Simulation summary

| Formula | Case | Theory | Remark | Log10 of the uptake rate on Cu(111) over that on SiOCH (150 °C) | Log10 of the uptake rate on Cu(111) over that on SiOCH (250 °C) | Log10 of the uptake rate on Cu(111) over that on SiOCH (350 °C) |
|---|---|---|---|---|---|---|
| pristine Cu(111) against a methylated amorphous SiO2 model of SiOCH bearing 2.8 Si-CH3 and 1.4 OH groups per nm² | initial uptake of RuO4 after the inhibitor pivalic acid (100 Pa; a full layer wherever it stays), precursor at 10 Pa | transition-state theory on r2SCAN+rVV10 (no better than guessing on published processes) | this method missed its lab check on sticking probabilities; first steps on ideal surfaces, not a film's selectivity; one patch of a glass that a learned potential made; the slab may have a lower form; this approach missed its lab check on selectivity; uptake on Cu(111) is rough; uptake on SiOCH may be too low | 13.2 | 11.5 | 8.9 |